Calculated properties

When a Fe-on-C substitution in B4 C1 in #8 is calculated with r²SCAN, against HSE06's band edges, the donor level below the CBM is 1.83 eV, the E<sub>A</sub> − E<sub>V</sub> is 1.97 eV and the depth ΔE of the deepest defect level from the closer of E<sub>c</sub> and E<sub>v</sub> is 1.83 eV.
When interstitial Ga in S4 Sn3 in #12 is calculated with r²SCAN+rVV10, against HSE06's band edges, the donor level below the CBM is 0.03 eV and the depth ΔE of the deepest defect level from the closer of E<sub>c</sub> and E<sub>v</sub> is 0.08 eV.
We ran a hydrogen-like model (on r²SCAN's band mass) on interstitial Mg in O3 Sn1 Ta1 in #5 (remark: a hydrogen-like estimate) and found that its donor level below the CBM is 0.00 eV and its depth ΔE of the deepest defect level from the closer of E<sub>c</sub> and E<sub>v</sub> is 0.00 eV.
When interstitial Li in Bi2O2(SO4) in C2/c is calculated with r²SCAN, against HSE06's band edges, the donor level below the CBM is 0.58 eV, the E<sub>A</sub> − E<sub>V</sub> is 3.46 eV and the depth ΔE of the deepest defect level from the closer of E<sub>c</sub> and E<sub>v</sub> is 0.58 eV.
We ran r²SCAN, against HSE06's band edges on an Ag-on-Ga substitution in Ga3 In1 N4 in #8 and found that its donor level below the CBM is 1.58 eV.
When interstitial H in Be2Si2AsP3 in C2 is calculated with r²SCAN, against HSE06's band edges, the donor level below the CBM is 0.52 eV, the depth ΔE of the deepest defect level from the closer of E<sub>c</sub> and E<sub>v</sub> is 0.52 eV, the E<sub>A</sub> − E<sub>V</sub> is 1.16 eV and the defect formation energy of interstitial hydrogen in the +1 charge state for E<sub>F</sub> at the top of the valence band is 0.97 eV.
When interstitial Co in MgGa2GeN4 in I-42m is calculated with r²SCAN, against HSE06's band edges, the donor level below the CBM is 0.44 eV and the depth ΔE of the deepest defect level from the closer of E<sub>c</sub> and E<sub>v</sub> is 1.62 eV.
When interstitial Co in S3 Sb8 Se9 in #2 is calculated with r²SCAN+rVV10, against HSE06's band edges, the donor level below the CBM is 0.64 eV, the E<sub>A</sub> − E<sub>V</sub> is 1.13 eV and the depth ΔE of the deepest defect level from the closer of E<sub>c</sub> and E<sub>v</sub> is 0.64 eV.
When a Sb-on-Ti substitution in Hf3 O8 Ti1 in #121 is calculated with r²SCAN, against HSE06's band edges, the donor level below the CBM is 1.39 eV, the E<sub>A</sub> − E<sub>V</sub> is 3.76 eV, the depth ΔE of the deepest defect level from the closer of E<sub>c</sub> and E<sub>v</sub> is 1.39 eV, the defect luminescence band maximum is 2.41 eV and the classical energy barrier to non-radiative capture at the defect is 1.29 eV.
When interstitial Zn in Cd2 O1 Te1 in #122 is calculated with a hydrogen-like model (on r²SCAN's band mass) (remark: a hydrogen-like estimate), the donor level below the CBM is 0.01 eV and the depth ΔE of the deepest defect level from the closer of E<sub>c</sub> and E<sub>v</sub> is 0.02 eV.
When a N vacancy in Ba1 Hf1 N2 in #129 is calculated with a hydrogen-like model (on r²SCAN's band mass) (remark: a hydrogen-like estimate), the donor level below the CBM is 0.01 eV.
We ran r²SCAN+rVV10, against HSE06's band edges on a Pd-on-Al substitution in Al2 Ge1 Te1 in #122 and found that its donor level below the CBM is 1.43 eV, its E<sub>A</sub> − E<sub>V</sub> is 0.70 eV and its depth ΔE of the deepest defect level from the closer of E<sub>c</sub> and E<sub>v</sub> is 0.70 eV.